Calculated properties

compound & space group & functional & K$_0$ [GPa] \\
\hline
Ba$_2$N$_2$F & C2/c & r2SCAN & 43 \\